Computed values

Hf3SnS8 [No. 164] by rVV10 => lowest optical-branch frequency at the BZ center (negative for an imaginary mode) 16.05 1/cm
delta′-niobium mononitride, (0001) in-plane biaxial strain of +0.5% by DFT-PBE => lowest optical-branch frequency at the BZ center (negative for an imaginary mode) 159.4 1/cm
SnSeTe, sheet, on the lattice of MoSeTe by PET-OMat-S (machine-learned potential) => lowest optical-branch frequency at the BZ center (negative for an imaginary mode) 18.86 1/cm
HfNbN2 [No. 164] by SevenNet-0 (machine-learned potential) => lowest optical-branch frequency at the BZ center (negative for an imaginary mode) 83.68 1/cm
alpha′-Ag3In [No. 221], at a pressure of 20 GPa by CHGNet 0.3.0 (machine-learned potential) => lowest optical-branch frequency at the BZ center (negative for an imaginary mode) 117.2 1/cm
CsTlNb2O7 [No. 123] by MACE-MPA-0 (machine-learned potential) => lowest optical-branch frequency at the BZ center (negative for an imaginary mode) -131.3 1/cm
Pb2HfSnO6 [No. 107] by DFT-PBEsol => lowest optical-branch frequency at the BZ center (negative for an imaginary mode) -84.08 1/cm, ⟨ε_∞⟩ 5.980, polarization-averaged long-wavelength refractive index 2.445, optical birefringence (extraordinary minus ordinary) -0.069
Zr2SnGeO8 [No. 35] by MACE-MPA-0 (machine-learned potential) => lowest optical-branch frequency at the BZ center (negative for an imaginary mode) 90.29 1/cm